First-principles data

* Tl2Nb3Se6 (P-62m): r2SCAN rigidity modulus 30 GPa, Young's modulus of elasticity 77 GPa
* tetragonal Zn$_{2}$SiS$_{4}$ (I$\bar{4}$2m): r2SCAN hole polaron level depth (ε$_{pol}$ − E$_{VBM}$) 0.78 eV, self-trapped hole (STH) binding energy 0.087 eV
* monoclinic SiS$_{2}$ (P2$_{1}$/c): HSE06 calculated minimum direct band gap 4.12 eV
* orthorhombic Y$_{5}$Sb$_{4}$Se (Immm): r2SCAN total magnetic moment per atom 0.0 μB per atom
* orthorhombic Sr$_{2}$Pt$_{3}$ (Cmce): r2SCAN total magnetic moment per atom 0.0 μB per atom
* orthorhombic Hf$_{3}$CuO(023) (Cmcm): r2SCAN+rVV10 surface formation energy 2.2 J/m²
* CaAu4Cd2 (I4/mmm): r2SCAN formation enthalpy -0.5 eV per atom
* monoclinic Ni$_{7}$SnGe$_{12}$O$_{32}$ (Cm), carriers: holes: HSE06 with spin-orbit coupling where it matters, averaged at 300 K, over all directions (remark: without spin-orbit coupling) average hole effective mass (HSE06) 5.31 m0
* monoclinic Ag$_{2}$CdSiSe$_{2}$S$_{2}$ (Pc): r2SCAN density ρ 5.00 g/cm³, decomposition energy ΔE$_{d}$ (compound minus competing phases) 11 meV per atom, atomisation energy per atom 3.33 eV per atom
* tetragonal Cu$_{3}$GeSe$_{4}$ (I$\bar{4}$2m): r2SCAN total magnetic moment per atom 0.0 μB per atom
* hexagonal Hf$_{4}$PbC$_{3}$ (P6$_{3}$/mmc): r2SCAN B$_{0}$ 176 GPa
* tetragonal TlCu$_{2}$S$_{2}$ (I4/mmm): r2SCAN calculated E$_{gap}$ 0.0 eV
* FeNiSi (Pnma), no spin: r2SCAN density ρ 7.51 g/cm³, atomisation energy per atom 4.85 eV per atom, total DOS at the Fermi energy 0.815 per eV per atom
* monoclinic NiCu$_{4}$Al$_{5}$(40$\bar{1}$) (C2/m), non-spin-polarized: r2SCAN work function φ 4.5 eV
* In2TeSe (Pm): r2SCAN total magnetic moment per atom 0.0 μB per atom
* rhombohedral ordered ZnTe$_{0.25}$Se$_{0.75}$ (R3m): DD-r2SCANH with spin-orbit coupling calculated E$_{gap}$ 1.6 eV
* NdFe2SiC (Cmcm): r2SCAN (remark: 4f moments left out) maximum local moment m$_{max}$ 2.02 μB, saturation magnetic polarisation J$_{s}$ 0.00 T, absolute value of the spin polarization at E$_{F}$ 0.00 %, E(lowest non-FM order) − E(FM) -84.5 meV per magnetic atom
* tetragonal Al$_{32}$Sb$_{16}$P$_{15}$N(102) (I$\bar{4}$): r2SCAN surface formation energy 0.8 J/m²
* tetragonal Ba$_{3}$Sn$_{2}$ (P4$_{3}$2$_{1}$2): HSE06 calculated E$_{gap}$ 0.8 eV
* hexagonal Mn$_{4}$FeGe$_{3}$ (P$\bar{6}$c2): r2SCAN volume 14 Å³ per atom
* GdNiBi (F-43m): r2SCAN total magnetic moment per atom 0.0 μB per atom
* orthorhombic Ti$_{2}$TaSn (Cmcm): r2SCAN total magnetic moment per atom 0.0 μB per atom
* CsOs2O6 (Fd-3m): r2SCAN+rVV10 volume 14 Å³ per atom
* monoclinic Ni$_{6}$Zn$_{5}$Ga (P2/m): r2SCAN volume 12 Å³ per atom